DFT (r2SCAN) gives Pu3Pd4 (R-3) a density of states at the Fermi level of 0.80 per eV per atom.
r2SCAN+U predicts that layered double perovskite BaCo2LaO6 has a Co 3d electron count per atom (filled states) of 6.8, a centre of gravity of the occupied Co 3d states with respect to the Fermi energy of -5.20 eV, an O 2p electron count per atom (filled states) of 5.0 and a centre of gravity of the occupied O 2p states with respect to the Fermi energy of -2.62 eV.
hybrid DFT (HSE06) gives C6H4N10S2Zn (C2/c) a theoretical minimum vertical gap between the valence and conduction bands of 2.55 eV and a theoretical band gap including spin-orbit coupling of 2.40 eV.
DFT (r2SCAN) predicts that Y5Ru2In (I4/mcm) has a principal component of the electric field gradient at the ruthenium site of -6.22 ×10²¹ V/m², a (Vxx − Vyy)/Vzz at the Ru site of 0.13, a Ru quadrupolar coupling constant CQ (absolute value) of 69.2 MHz, a highest nuclear quadrupole resonance frequency of ruthenium of 20.7 MHz, a principal component of the electric field gradient at the indium site of -0.83 ×10²¹ V/m² and a (Vxx − Vyy)/Vzz at the In site of 0.00.
DFT (r2SCAN) gives Al5Ni4V (P4/mmm) a density of states at the Fermi level of 0.36 per eV per atom.
DFT (r2SCAN) gives Ba2CoCu2O2S2 (I4/mmm) a magnetic moment per atom of 0.00 μB per atom.
DFT (r2SCAN) predicts that PdTa5 (Cmmm) has a formation energy per atom of -0.08 eV atom⁻¹.
r2SCAN+rVV10 gives C22H28Br2N4O2PtS2 (P-1) a N 2p electron count per atom (filled states) of 3.5, a normalized first moment of the occupied N 2p projected density of states about the VBM of -6.26 eV, a H 1s electron count per atom (filled states) of 0.7, a normalized first moment of the occupied H 1s projected density of states about the VBM of -5.75 eV, a Pt 5d electron count per atom (filled states) of 8.8 and a normalized first moment of the occupied Pt 5d projected density of states about the VBM of -1.80 eV.
DFT (r2SCAN) predicts that Au4MnZn (C2/m) has a magnitude of ms(Mn) with SOC of 4.14 μB.
DFT (r2SCAN) predicts that Zr3Pd3Zn2 (P63/mcm) has a Fermi-level DOS projected onto Zr 4d orbitals (per eV per Zr atom) of 1.47, a Fermi-level DOS projected onto Pd 4d orbitals (per eV per Pd atom) of 0.24 and a Fermi-level DOS projected onto Zn 3d orbitals (per eV per Zn atom) of 0.010.
DFT (r2SCAN) predicts that CaCu2O3 (Pmmn) has a shear elastic modulus of 31.3 GPa, a Young modulus of 82.2 GPa, a ν of 0.31, a volumetric mass density of 4.89 g/cm³, a hydrostatic bulk modulus of 64.8 GPa and a universal anisotropy index A^U of 4.5.
DFT (r2SCAN) gives KPb(CO3)2 (C2/c) a CIE 1976 lightness of 37, a color coordinate a* of -16, a CIELAB yellow-blue coordinate b* of -3 and a metric chroma C*ab of 16.